First-principles data

regular Si–Si bond with a single additional F atom, near the SiO2/unstrained Si0.5Ge0.5(001) interface, Si0.5Ge0.5 side of interface 2, d = 0.7 Å by DFT-HSE06 (remark: one site in one model) -> net spin polarization N↑ − N↓ in charge state +1 0.00 Bohr magnetons, distance from the F atom to its nearest bonded neighbor, Si, in the +1 charge state 1.777 angstrom, intrinsic atomic orbital (IAO) partial charge of F in charge state +1 -0.47 e
In substituting for Si near the a-SiO2/a-InGaZnO4 interface, layer: amorphous SiO2, distance from interface 1: 5.5 Å, bonded atoms: 4 O by DFT-HSE06 (remark: one site in one model) -> net spin polarization N↑ − N↓ in charge state -1 0.00 Bohr magnetons, distance from the In atom to its nearest bonded neighbor, O, in the -1 charge state 1.971 angstrom, intrinsic atomic orbital (IAO) partial charge of In in charge state -1 1.36 e
O vacancy with added S near the amorphous HfO2/amorphous In2O3 interface, 2.4 Å into the a-In2O3 from interface 1 by DFT-HSE06 (remark: one site in one model) -> net spin polarization N↑ − N↓ in charge state +4 0.00 Bohr magnetons, distance from the S atom to its nearest bonded neighbor, O, in the +4 charge state 1.556 angstrom, intrinsic atomic orbital (IAO) partial charge of S in charge state +4 0.96 e
H-decorated V_O near the interface between the (001) face of monoclinic HfO2 and amorphous SiO2, m-HfO2 side of interface 1, defect-interface separation 5.9 Å by DFT-HSE06 (remark: one site in one model; the passivant doesn't stay bonded at the defect; its depth differs with its charge) -> net spin polarization N↑ − N↓ in charge state +2 1 Bohr magnetons, distance from the H atom to its nearest bonded neighbor, O, in the +2 charge state 0.972 angstrom, intrinsic atomic orbital (IAO) partial charge of H in charge state +2 0.37 e, max. Hirshfeld spin per atom (Hf, q = +2) 0.31 Bohr magnetons